Computed values

Compound & Space group & System & Functional & Mean outward shift of the defect site's first shell of neighbours [Å] & Largest shift of a host atom [Å] \\
\hline
GaAl5 & C2/m & neutral Al-on-Ga antisite, 36-atom cell & DFT (PBEsol) & -0.010 & 0.024 \\